Calculated properties

r²SCAN+D3(BJ)-ATM predicts that the (11-20) face of BeZn$_3$S$_2$Se$_2$ [R3m] (t$_{film}$ = 5.7 Å) has a theoretical E$_{gap}$ of 2.65 eV. DFT (PBEsol) gives Mg substituting for Li (MgLi) (site 3 of 4) in Li$_4$CuCl$_5$ [R3m] (1 out of 16) (remark: doubtful: the moment doesn't fit the electron count, so bands are partly filled on this k-mesh) a net magnetic moment of the simulation cell (spin only) of 0.556 μB and a largest local spin magnetic moment μ$_{spin}$ of 0.043 μB. vdW-DF3-opt1 predicts that Zr substituting for Sc (ZrSc) in Sc$_2$NiAl$_8$ [P4/mmm] (1 out of 8) has an average DOS within approximately ±0.4 eV of the Fermi level of 0.328 states/eV per atom. DFT (r2SCAN) predicts that the (10-10) face of Fe$_4$Co [P-3m1] (t$_{film}$ = 6.3 Å) has an average DOS within approximately ±0.2 eV of the Fermi level of 0.685 states/eV per atom, a spin polarization around the Fermi energy of -57.04 % and a largest local spin magnetic moment μ$_{spin}$ of 3.147 μB. DFT (r2SCAN) predicts that Au substituting for Co (AuCo) (site 1 of 2) in Co$_2$AgCu$_4$ [R3m] (12.5% Au-doped) has an average DOS within approximately ±0.4 eV of the Fermi level of 0.489 states/eV per atom, a spin polarization around the Fermi energy of -45.29 %, a net magnetic moment of the simulation cell (spin only) of 13.22 μB and a largest local spin magnetic moment μ$_{spin}$ of 1.959 μB. hybrid DFT (HSE06) gives Hg substituting for Cd (HgCd) in a sheet of CdI$_2$ (cadmium iodide) (1 out of 16) a theoretical maximum gap around the Fermi energy of 2.863 eV and a theoretical energy gap between occupied and unoccupied states of 2.863 eV. DFT (r2SCAN) gives SrCaAuO$_2$Cl [P2/m] a V/N of 20.5 Å³/atom. DFT (r2SCAN) predicts that a neutral Au antisite on the Bi site (AuBi) in CaAuBi [R-3m] (24-atom simulation cell) has an average DOS within approximately ±0.4 eV of the Fermi level of 0.173 states/eV per atom. DFT (PBEsol) gives a neutral vacant Si site (VSi) (site 9 of 9) in GeSi$_9$C$_2$ [Pmm2] (48-atom simulation cell, with respect to the elemental phases) an E$_f$ of 0.90 eV. DFT (PBEsol) gives a neutral Ni vacancy (site 4 of 4) in MnFePt2Ni4 [Pmm2] (32-atom cell) an average DOS within approximately ±0.4 eV of the Fermi level of 0.828 states/eV per atom, a spin polarization around the Fermi energy of -12.60 %, a net magnetic moment of the simulation cell (spin only) of 37.8 μB and a largest local spin magnetic moment μ$_{spin}$ of 3.464 μB. TASK gives a neutral vacant Al site (VAl) (site 4 of 4) in ScGaAl$_4$N$_6$ [P3m1] (36-atom simulation cell) a net magnetic moment of the simulation cell (spin only) of 3 μB and a largest local spin magnetic moment μ$_{spin}$ of 0.545 μB. MS-PBEl gives Pd substituting for Au (PdAu) (next to 10 Au and 2 Cr) in CrAu$_8$ [I4/mmm] (1 out of 24) (remark: doubtful) a net magnetic moment of the simulation cell (spin only) of 13.79 μB. DFT (PBEsol) predicts that Re substituting for Ag (ReAg) in AgAlTe$_2$ (silver aluminum telluride) [I-42d] (1 out of 8) (remark: doubtful) has a substitution energy E$_{sub}$ of 4.61 eV. optB88-vdW predicts that the (11-20) face of BaPtZn [P6$_3$/mmc] (t$_{film}$ = 6.6 Å) (remark: doubtful: it includes the strain energy of another functional's geometry) has a γ$_{surf}$ of 1.09 J/m². DFT (r2SCAN) gives Ca2Pt3ZnSi4 [C222] an a-axis lattice constant of 5.864 Å, a unit-cell edge length b of 5.881 Å and a cell parameter along the c axis of 10.10 Å. N12-SX predicts that the (001) surface of BaSr [I41/amd] (9.6 Å film) has a theoretical E$_{gap}$ of 0.00 eV. DFT (PBEsol) predicts that a neutral vacant La site (VLa) in BaLaNO [Pca2$_1$] (32-atom simulation cell, with respect to the elemental phases) has an E$_f$ of 7.63 eV. hybrid DFT (HSE06) gives a neutral missing Te atom (site 1 of 2) in monoclinic Y4SiSbTe2 [P2/m] (32-site supercell) an average DOS within approximately ±0.4 eV of the Fermi level of 0.280 states/eV per atom. PET-OMat-S (machine-learned potential) predicts that HP2-silicon disulfide has a heat of formation of -0.65 eV/atom. In the lab, SiS2 (Ibam) shows a formation enthalpy of -0.8658 eV/atom (298 K). DFT (PBEsol) gives In substituting for Ga (InGa) in CaRh$_2$GaSi [I4mm] (1 out of 5) an average DOS within approximately ±0.4 eV of the Fermi level of 0.402 states/eV per atom. hybrid DFT (HSE06) gives the (0001) face of Pt$_3$Al$_2$ [P6$_3$/mmc] (t$_{film}$ = 13.0 Å) a workfunction of 4.85 eV. DFT (r2SCAN) predicts that a neutral C antisite on the Ge site (CGe) (site 3 of 6) in Ge$_6$Si$_5$C$_3$ [Cm] (28-atom simulation cell) has an average nearest-neighbor outward relaxation at the defect site of -0.366 Å and a maximum atomic displacement in the host lattice of 0.409 Å. optB86b-vdW gives Sn substituting for Hf (SnHf) (next to 2 S and 4 Se) in a sheet of Hf$_2$Zr$_3$S$_7$Se$_3$ (1 out of 4) a VBM depth below vacuum of 6.22 eV. DFT (PBEsol) gives P substituting for C in W2C [Pbcn] (12.5% P) an average DOS within approximately ±0.4 eV of the Fermi level of 0.512 states/eV per atom. DFT (PBEsol) predicts that the (100) surface of CaCuAl [Pnma] (14.0 Å film) has an average DOS within approximately ±0.2 eV of the Fermi level of 0.478 states/eV per atom. hybrid DFT (HSE06) predicts that the (11-20) face of Ti$_4$SbN$_2$S [P-6m2] (t$_{film}$ = 6.4 Å) has a theoretical E$_{gap}$ of 0.00 eV. SCAN+rVV10 predicts that Te substituting for Cu (TeCu) in chalcopyrite copper aluminum disulfide [I-42d] (1 out of 8) (remark: doubtful: it includes the strain energy of another functional's geometry) has a substitution energy E$_{sub}$ of 3.49 eV. r²SCANh gives a neutral vacant I site (VI) in CuFeBr$_2$I$_2$ [C2] (30-atom simulation cell) (remark: not the ground state) a theoretical maximum gap around the Fermi energy of 0.802 eV, a theoretical energy gap between occupied and unoccupied states of 0.802 eV, a net magnetic moment of the simulation cell (spin only) of 24 μB and a largest local spin magnetic moment μ$_{spin}$ of 3.839 μB. DFT (r2SCAN) predicts that a (100) film of HfZrSn2S8 (about 12 Å thick, with Te for the outermost S) has a VBM depth below vacuum of 5.39 eV. EAM (force field) gives the (100) face of TaPtNiCu [I-4m2] (t$_{film}$ = 7.5 Å) a γ$_{surf}$ of 2.15 J/m². HISS predicts that a (001) film of MoCo2 (about 8 Å thick ({0001} on the underlying hexagonal axes), with Ni for the outermost Co) has a theoretical E$_{gap}$ of 0.00 eV. CHGNet 0.3.0+D3(BJ) (machine-learned potential) gives MoPt$_7$N$_{16}$ [P-1] (distant pair) an E$_{int}$ of the pair (< 0 for attraction) of -0.030 eV.